{"compound": "CoOsZr2", "space_group": "R-3m, No. 166", "system": "+1.5% isotropic strain within the (110) plane", "method": "SevenNet-0 (machine-learned potential)", "remark": "not the ground state", "cell volume per atom [Å^3/atom]": 17.4}
{"compound": "Cu6Ta7", "space_group": "R-3m, No. 166", "system": "+1.5% isotropic strain within the (0001) plane", "method": "ADP (force field)", "cell volume per atom [Å^3/atom]": 15.9}
{"compound": "Cu6MnRh2", "space_group": "C2/m, No. 12", "method": "SevenNet-0 (machine-learned potential)", "modulus of rigidity (Hill average) [GPa]": 38.66, "E_VRH [GPa]": 105.9, "Poisson's ratio (Voigt–Reuss–Hill average)": 0.370, "vL (polycrystal) [km/s]": 4.469, "transverse wave speed cT in a polycrystalline solid [km/s]": 2.032, "Debye temperature (elastic) [K]": 292.7}
{"compound": "LuP5Y4", "space_group": "I4/m, No. 87", "system": "+1% isotropic strain within the (001) plane", "method": "PET-OMat-S (machine-learned potential)", "cell volume per atom [Å^3/atom]": 22.9}
{"compound": "Fe4MnV5", "space_group": "P4/mmm, No. 123", "system": "+3% isotropic strain within the (001) plane", "method": "DFT (PBEsol)", "density of states within about 0.2 eV of the Fermi energy [states/eV per atom]": 1.161, "spin polarisation of the electronic states near the Fermi level [%]": 50.15, "largest atomic spin magnetic moment [μ_B]": 0.916, "strain-induced change in total energy [meV atom⁻¹]": 18.83, "mean in-plane normal stress in the tension-positive convention [GPa]": 9.217}
{"compound": "C6H8N2O2", "space_group": "P21/c", "system": "at 3 GPa", "method": "PET-OMat-S+D3(BJ) (machine-learned potential)", "remark": "without LO-TO splitting", "ω_max(Γ) [cm-1]": 3134}
{"compound": "MoNb10", "space_group": "C2/m, No. 12", "system": "external pressure of 4 GPa", "method": "GFN1-xTB (tight binding)", "cell volume per atom [Å^3/atom]": 18.1}
{"compound": "Fe2Ir", "space_group": "Cmcm", "method": "r2SCAN meta-GGA", "remark": "not the ground state", "magnetization M [μB per atom]": 1.75}
{"compound": "AlCo3Pt", "space_group": "Imm2, No. 44", "method": "optPBE-vdW", "magnetization M [μB per atom]": 0.90}
{"compound": "Ga6NiSr", "space_group": "P4/mmm, No. 123", "method": "HSE06 hybrid DFT", "remark": "without LO-TO splitting", "ω_max(Γ) [cm-1]": 251}
{"compound": "Pt5Ni", "space_group": "P4/mmm", "system": "spins ferromagnetic", "method": "DFT-LDA", "remark": "doubtful: it includes the strain energy of another functional's geometry", "ΔEf [eV/atom]": -0.02}
{"compound": "Fe7Ni", "space_group": "Pmmm", "system": "-2.25% biaxial strain in the (001) plane, other dimensions held", "method": "optPBE-vdW", "density of states within about 0.2 eV of the Fermi energy [states/eV per atom]": 1.161, "spin polarisation of the electronic states near the Fermi level [%]": -13.56, "largest atomic spin magnetic moment [μ_B]": 2.552}
{"compound": "C8H9ClN2O3", "space_group": "P-1, No. 2", "method": "HSE06+D3", "cell volume per atom [Å^3/atom]": 10.3}
{"compound": "Co5Ru4", "space_group": "I4/mmm, No. 139", "method": "DFT (PBEsol)", "cell volume per atom [Å^3/atom]": 11.5}
{"compound": "Ta2NbRe4", "space_group": "C2/m", "method": "PBEsol+DMFT", "maximum dynamically screened moment of a d shell in the paramagnetic state [μ_B]": 0.000, "largest unscreened (instantaneous) d-shell local moment [μ_B]": 1.691, "mass enhancement m*/m": 1.010}
{"compound": "Co7Ti", "space_group": "P-6m2, No. 187", "method": "EAM (force field)", "modulus of rigidity (Hill average) [GPa]": 57.78, "E_VRH [GPa]": 155.8, "single-crystal elastic constant C11 [GPa]": 240.5, "single-crystal elastic constant C12 [GPa]": 146.4, "single-crystal elastic constant C13 [GPa]": 114.6, "single-crystal elastic constant C33 [GPa]": 311.0}
{"compound": "Cr6InSi", "space_group": "Pm-3, No. 200", "system": "-2% isotropic strain within the (001) plane", "method": "DFT (PBEsol)", "cell volume per atom [Å^3/atom]": 11.9}
{"compound": "Bi3NbO7", "space_group": "C2221, No. 20", "system": "+1.6% isotropic strain within the (010) plane", "method": "evGW0@r2SCAN", "theoretical smallest direct gap [eV]": 3.126}
{"compound": "SrLi4Ge3", "space_group": "P4/mmm", "method": "HSE06 hybrid DFT", "lowest optical phonon frequency at Γ (imaginary shown as negative) [cm-1]": 84.85}
{"compound": "MgSe6SiY2", "space_group": "R-3, No. 148", "method": "DFT (PBEsol)", "cell volume per atom [Å^3/atom]": 24.1}
{"compound": "IrSc3Zn2", "space_group": "P4/mmm, No. 123", "method": "PET-OMat-S (machine-learned potential)", "single-crystal elastic constant C44 [GPa]": 65.81, "Poisson's ratio (Voigt–Reuss–Hill average)": 0.304, "vL (polycrystal) [km/s]": 4.609, "transverse wave speed cT in a polycrystalline solid [km/s]": 2.445, "Debye temperature (elastic) [K]": 309.9}
{"compound": "La3SnN2", "space_group": "I4/mmm", "method": "HSE06 hybrid DFT", "density of states within about 0.2 eV of the Fermi energy [states/eV per atom]": 0.345}
{"compound": "scheelite-type O4SrW", "system": "uniaxial strain ε = -3% along [110]", "method": "optB88-vdW", "strain-induced change in total energy [meV atom⁻¹]": 4.864, "uniaxial tensile stress (negative in compression) [GPa]": -3.530}
{"compound": "C8H4N2Se2", "space_group": "P21/c", "system": "on the lattice of C8H4N2S2", "method": "GW (G0W0@r2SCAN)", "theoretical band gap [eV]": 4.68}
{"compound": "AuSbSn", "space_group": "P3m1, No. 156", "method": "r2SCAN meta-GGA", "single-crystal elastic constant C13 [GPa]": 55.89, "single-crystal elastic constant C33 [GPa]": 90.32, "single-crystal elastic constant C44 [GPa]": 34.03, "Poisson's ratio (Voigt–Reuss–Hill average)": 0.363, "vL (polycrystal) [km/s]": 2.985, "transverse wave speed cT in a polycrystalline solid [km/s]": 1.383}
{"compound": "CaGeO7SiTi", "space_group": "P1, No. 1", "method": "HSE06 hybrid DFT", "theoretical band gap [eV]": 4.96}
{"compound": "WTi2Al3", "space_group": "Amm2", "system": "+2.4% uniaxial strain along [001], other dimensions held", "method": "r2SCAN meta-GGA", "density of states within about 0.2 eV of the Fermi energy [states/eV per atom]": 0.649, "strain-induced change in total energy [meV atom⁻¹]": 5.415, "uniaxial tensile stress (negative in compression) [GPa]": 4.893}
{"compound": "NiW3", "space_group": "Fm-3m, No. 225", "method": "EAM (force field)", "lowest optical phonon frequency at Γ (imaginary shown as negative) [cm-1]": 178.7}
{"compound": "GeNi2Pd2Ta", "space_group": "P4mm, No. 99", "method": "DFT-LDA", "density of states within about 0.2 eV of the Fermi energy [states/eV per atom]": 0.435}
{"compound": "MoSi2V5", "space_group": "P-4m2, No. 115", "method": "mBEEF", "density of states within about 0.2 eV of the Fermi energy [states/eV per atom]": 1.174}
{"compound": "Cd2InLiSe4", "space_group": "I-42m, No. 121", "system": "+3% biaxial (001) strain at constant perpendicular cell length", "method": "HSE06 hybrid DFT", "theoretical band gap [eV]": 1.92}
{"compound": "CuF4La", "space_group": "P4/mmm, No. 123", "method": "DFT (PBEsol)", "ΔEf [eV/atom]": -2.93}